PBEsol gives TaRuAgAl (space group #216) an average DOS within approximately ±0.2 eV of the Fermi level of 0.950 states/eV per atom and an average Fermi velocity of 2.569 10⁵ m/s.

PBEsol gives Pd2NiPtGe4 (space group #6) (+1.5% biaxial strain in the (100) plane) an average DOS within approximately ±0.2 eV of the Fermi level of 0.314 states/eV per atom, a ΔE vs. the undeformed cell of 4.192 meV/atom and a mean biaxial stress (tension positive) of 2.720 GPa.

rev-vdW-DF2 gives Ge2SbGaTe5 (space group #156) an average DOS within approximately ±0.2 eV of the Fermi level of 0.280 states/eV per atom.

SCAN predicts that HfTa2Nb2Ge5 (space group #160) has an average DOS within approximately ±0.2 eV of the Fermi level of 0.483 states/eV per atom.

r2SCAN predicts that CdSnSeTe (space group #123) has an average DOS within approximately ±0.2 eV of the Fermi level of 0.184 states/eV per atom and an average Fermi velocity of 7.118 10⁵ m/s.

PBE+D3(BJ) gives Cu (space group #63) an average DOS within approximately ±0.2 eV of the Fermi level of 0.276 states/eV per atom and an average Fermi velocity of 10.09 10⁵ m/s.

PBEsol gives In2GaNAs2 (space group #156) an average DOS within approximately ±0.2 eV of the Fermi level of 0.158 states/eV per atom.

rSCAN gives CoPt2NiSi2 (space group #160) an average DOS within approximately ±0.2 eV of the Fermi level of 0.310 states/eV per atom.